{"formula": "aluminum–ligand bond scission Al(N(CH3)2)(CH3)2* → Al(CH3)2* + N(CH3)2* on Al/Sc-terminated Al3Sc(111)", "xc": "harmonic transition-state theory on RPBE//rev-vdW-DF2", "log10 of the rate constant of the forward reaction in s⁻¹ at 200 °C": 6.1, "log10 of the rate constant of the forward reaction in s⁻¹ at 300 °C": 7.3, "log10 of the rate constant of the forward reaction in s⁻¹ at 400 °C": 8.2, "log10 kb (s⁻¹ per site, unit coverages) at 300 °C": 6.9, "log10 of the reactive sticking probability at 300 °C": -9.0}
{"formula": "H/Ge(100)-(2×1) with H-Ge-Ge-H dimers", "case": "etch step (*Ge)2(*GeH)GeF + HCl(g) → (*Ge)(*GeH)GeClF + *GeH (HCl breaking the Ge-Ge back bond), periodic slab with a lateral area of 1.28 nm²", "xc": "r2SCAN+rVV10", "zero-point energy correction to the barrier relative to the adsorbed reactant [eV]": -0.09, "zero-point vibrational energy (ZPVE) contribution to the transition state energy relative to isolated reactants [eV]": -0.04, "change in zero-point energy upon adsorption, before reaction [eV]": 0.05, "ZPE correction to the reaction energy (separated reactants → product) [eV]": 0.04}
{"formula": "amorphous In-Ga-Zn-O (In:Ga:Zn = 2:1:3)", "case": "In atom (neighbours O at 2.08, 2.14, 2.19, 2.21, 2.31 and 2.41 Å; nearest metal Zn at 2.99 Å; 4.99 Å from the defect) at an O vacancy (charge +1; the missing O was bonded to 2 In, 1 Ga and 1 Zn; nearest metals In at 1.9 Å, Zn at 2.2 Å, Ga at 2.3 Å, In at 2.8 Å and Zn at 3.7 Å)", "xc": "HSE06 on r2SCAN geometries", "remark": "a learned potential made the glass; this form is never the stable one in HSE06", "s-orbital spin population in the atom's PAW sphere [electrons]": 0.005, "atomic p spin population (PAW sphere) [electrons]": 0.003, "d component of the site-projected spin magnetisation (PAW sphere) [electrons]": 0.001}
{"formula": "methylated a-SiO2 (SiOCH model) with 2.8 Si-CH3 and 1.4 OH per nm²", "case": "reaction O-H* + Ru(tmm)(CO)3 → O-Ru(CO)3(tmm·H)* (Ru(tmm)(CO)3 = tricarbonyl(trimethylenemethane)ruthenium) at a full inhibitor layer of methanesulfonic acid (bound by MeSO3H + OH* → CH3SO3* + H2O; 0.7 per nm²), 1.45 nm² supercell, gas pressure 10 Pa", "xc": "transition-state theory on HSE06-D3(BJ)//r2SCAN+rVV10", "remark": "not checked against measurements; one patch of a glass that a learned potential made; the product can fall back, so it assumes a further step that takes 1 s; the slab may have a lower form; with estimated vibrations", "log10 of net reaction events per site per second at 150 °C, disregarding competing reactions": -27.1, "log10 of net reaction events per site per second at 250 °C, disregarding competing reactions": -24.5, "log10 of net reaction events per site per second at 350 °C, disregarding competing reactions": -22.8}